r2SCAN and r2SCAN+rVV10 run on C₂H₆KN₄O₄P (Fdd2, orthorhombic) (remark: signs depend on the cell's orientation) finished: electronic term of the EO tensor element r42 = 0.65 pm/V, electronic term of the EO tensor element r13 = -0.55 pm/V, electronic term of the EO tensor element r51 = -0.59 pm/V, electronic term of the EO tensor element r23 = 0.55 pm/V, electronic term of the EO tensor element r33 = -0.04 pm/V